First-principles data

monoclinic Sr<sub>2</sub>ThSe<sub>4</sub> [P2<sub>1</sub>/c, #14]; r2SCAN meta-GGA; magnetic moment: 0.0 μB per atom
cubic CaB<sub>6</sub> [Pm-3m, #221]; r2SCAN meta-GGA; magnetic moment: 0.0 μB per atom
monoclinic Zn<sub>3</sub>SnSe<sub>5</sub> [P2<sub>1</sub>, #4]; r²SCAN+rVV10; magnetic moment: 0.0 μB per atom
orthorhombic NaTaWN<sub>4</sub> [C222<sub>1</sub>, #20]; r2SCAN meta-GGA; magnetic moment: 0.0 μB per atom
tetragonal Ti<sub>5</sub>Fe<sub>2</sub>GeC<sub>5</sub> [P4/mmm, #123]; GGA-PBEsol; magnetic moment: 0.0 μB per atom
tetragonal KAl<sub>3</sub>Si [I4mm, #107]; r2SCAN meta-GGA; magnetic moment: 0.0 μB per atom
monoclinic AgSbTe [P2<sub>1</sub>/c, #14]; r²SCAN+rVV10; magnetic moment: 0.0 μB per atom
monoclinic La<sub>2</sub>TiVO<sub>6</sub> [C2/m, #12]; HSE06 hybrid DFT; magnetic moment: 0.0 μB per atom